First-principles data

Q: What does DFT (r2SCAN) give for Y5In2Ga2 (space group Cmce)?
A: The absorptive part of the interband relative permittivity at 0.5 eV is 61, the absorptive part of the interband relative permittivity at 0.75 eV is 41, the absorptive part of the interband relative permittivity at 1 eV is 33, the absorptive part of the interband relative permittivity at 1.25 eV is 32, the absorptive part of the interband relative permittivity at 1.5 eV is 24 and the absorptive part of the interband relative permittivity at 2 eV is 12.

Q: What does DFT (r2SCAN) give for RuSc2P (space group Amm2)?
A: The worst-axis ρ_0λ is 28.5 ×10⁻¹⁶ Ω m².

Task: estimate the DFT (r2SCAN) result for CaNbO3 (space group Imma).
Answer: calculated band gap E_g 0.0 eV

Q: What does DFT (r2SCAN) give for Al8Cr4Sm (space group I4/mmm) (remark: 4f moments left out)?
A: The log-log slope of magnetic moment versus volume is 0.95 and the bulk modulus is 96.1 GPa.